VSc6Te2 (space group P-62m, hexagonal) was studied in DFT-LDA, where its mean atomic volume equals 21.1 Å³/atom. AlAuFeMn (space group F-43m, cubic) (on the lattice of MnFeNiAl) was studied in GGA-PBEsol, where its net magnetic moment μ equals 1.17 μB/atom. GeSi4 (space group R3m) (+1% uniaxial strain along [0001]) was studied in GFN1-xTB (tight binding), where its mean atomic volume equals 22.5 Å³/atom. ZrSnS3Se (space group P3m1) was studied in PBE+D3(BJ), where its electron band mass equals 0.44 m_0. Co7Ti4Ge6 (space group Im-3m, cubic) was studied in AM05, where its calculated electronic band gap equals 0.00 eV. NiFe5 (space group P-6m2, hexagonal) was studied in GGA-PBE (remark: not the ground state; doubtful), where its mean atomic volume equals 10.5 Å³/atom. ScLiF4 (space group R-3m) was studied in GGA-PBE, where its D_calc equals 3.080 g/cm3, its mean nearest-neighbour (NN) spacing equals 2.124 Å, its a-axis length equals 3.723 Å, its cell length c equals 17.23 Å and its ⟨d_NN⟩ (Li site, 8-fold coordination) equals 2.328 Å. Within r²SCAN, Nb2TaC3 (space group Cm, monoclinic) is found to have a mean atomic volume of 11.6 Å³/atom.